Computed values

At the PBEsol ΔSCF on r²SCAN+rVV10 geometries level, an In atom (in CH5InN; bonded to N and C, and to 3 N of the surface) of the adsorbed product of the step N-InMe2* + NH3 → N-InMe(NH2)* + CH4 (earlier: InMe3 binds at N-H and loses Me as CH4) on β-Si3N4(0001) with 6.0 NH2 and 6.0 NH per nm² (coverage 0.67 per nm²) (remark: its lab check passed, but had no case like this; its calibration, in a metal, may not carry over; the product may have lower forms) shows a core-level In 3d5/2 binding energy (from the vacuum level of the adsorbate-free surface, calibrated to one measured line) of 447.95 eV.
According to PBEsol ΔSCF on r²SCAN+rVV10 geometries, a surface In atom (bonded to 5 O, and to O of the adsorbate; 1.7 Å below the adsorbate-free surface's top heavy atom; one of 3 alike) beside the adsorbed product of the step OH* + MeSO3H → O3SMe* + H2O on OH-terminated bixbyite In2O3(111) with a bridging OH density of 3.4 nm⁻² (at a coverage of 0.56/nm²) (remark: its lab check passed, but had no case like this; its calibration, in a metal, may not carry over; the product may have lower forms) has a core-level In 3d5/2 binding energy (from the vacuum level of the adsorbate-free surface, calibrated to one measured line) of 448.55 eV.
At the HSE06 ΔSCF on r²SCAN+rVV10 geometries level, a surface In atom (bonded to 4 O, and to O of the adsorbate; 1.2 Å below the adsorbate-free surface's top heavy atom) beside intact adsorbed RuO4 on bare a-InGaZnO4 (at a coverage of 0.86/nm²) (remark: its lab check passed, but had no case like this; one small patch, and a learned potential made the glass; its calibration, in a metal, may not carry over) shows a core-level In 3d5/2 binding energy (from the vacuum level of the adsorbate-free surface, calibrated to one measured line) of 450.73 eV.
At the HSE06 ΔSCF on r²SCAN+rVV10 geometries level, an In atom (in CH4InO; bonded to O and C, and to 2 O of the surface) of the adsorbed product of the step O-InMe2* + H2O → O-InMe(OH)* + CH4 (earlier: InMe3 binds at O-H and loses Me as CH4) on OH-terminated α-cristobalite SiO2(101) bearing 4.9 single Si–OH groups per square nanometer (at a coverage of 0.61/nm²) (remark: its lab check passed, but had no case like this; its calibration, in a metal, may not carry over; the product may have lower forms) shows a core-level In 3d5/2 binding energy (from the vacuum level of the adsorbate-free surface, calibrated to one measured line) of 451.14 eV.
According to PBEsol ΔSCF on r²SCAN+rVV10 geometries, an In atom (bonded to 2 C, and to 2 Ni of the surface) of intact adsorbed InMe3 on clean NiSi(010) surface (indexed in Pnma with b as the shortest axis) (at a coverage of 0.89/nm²) (remark: its lab check passed, but had no case like this; the thin slab distorts; the surface is metastable, as it has a lower form; partly dissociated, with a bond stretched by over 18%; its calibration, in a metal, may not carry over; at best metastable, as a reacted form is lower) has a core-level In 3d5/2 binding energy (from the Fermi level, calibrated to one measured line) of 443.82 eV.